DFT results

1. CaMgRh₂N₂ (P4/mmm): DFT (PBEsol) (remark: doubtful: the cell and its end members may not have kept one structure) excess enthalpy over a mechanical mixture of P4/mmm CaRhN and P4/mmm MgRhN 77.94 meV atom⁻¹